Simulation summary

Formula  Space group  Functional  Remark  Formation energy referenced to the Cmmm phases of Ni₂AlB₂ and Mo₂AlB₂ [meV per atom]
monoclinic NiMoAlB₂  C2/m  r2SCAN  doubtful: the cell and its end members may not have kept one structure  152.9